Simulation summary

We ran PET-OMat-S (machine-learned potential) on the (010) surface of PdNiGeSi (space group P21/m) (5.1 Å film) and found that its surface energy per unit area is 1.2 J/m².
When the (11-20) facet of AlAsPTl (space group P3m1, No. 156) (8.2 Å film) is calculated with GGA-PBEsol, the surface energy per unit area is 0.4 J/m².
When the (110) facet of CNTi₂ (space group P4/mmm, No. 123) (10.6 Å film) is calculated with MACE-MPA-0 (machine-learned potential), the surface energy per unit area is 1.9 J/m².
When the (110) surface of ScGe (space group Cmcm) (11.1 Å film) is calculated with LDA (remark: doubtful: it includes the strain energy of another functional's geometry), the surface energy per unit area is 2.0 J/m².
When the (11-20) facet of HfN₂Ta (space group P-6m2, No. 187) (9.1 Å film) is calculated with PET-OMat-S (machine-learned potential), the surface energy per unit area is 2.1 J/m².
We ran MACE-MPA-0 (machine-learned potential) on the (100) surface of Fe3PtNi2 (space group C2/m) (3.8 Å film) and found that its surface energy per unit area is 2.2 J/m².
We ran vdW-DF-C09 on the (001) facet of O₄TiZr (space group P2/c, No. 13) (5.2 Å film) (remark: doubtful: it includes the strain energy of another functional's geometry) and found that its surface energy per unit area is 1.3 J/m².
We ran GGA-PBE on the (110) facet of zinc-blende BiGa (space group F-43m, No. 216) (11.2 Å film) (remark: doubtful: it includes the strain energy of another functional's geometry) and found that its surface energy per unit area is 0.3 J/m².
When the (010) facet of oP10-B₄Cr (10.9 Å film) is calculated with GGA-PBEsol, the surface energy per unit area is 4.5 J/m².
When the (100) facet of N₄Nb₃Ta (space group Imm2, No. 44) (5.9 Å film) is calculated with GGA-PBEsol, the surface energy per unit area is 2.9 J/m².
When the (001) facet of MoSi2-type AlAu₂ (17.4 Å film) is calculated with GGA-PBEsol, the surface energy per unit area is 1.5 J/m².
When the (11-20) surface of TiWCP (space group R3m) (9.4 Å film) is calculated with rVV10 (remark: doubtful: it includes the strain energy of another functional's geometry), the surface energy per unit area is 2.1 J/m².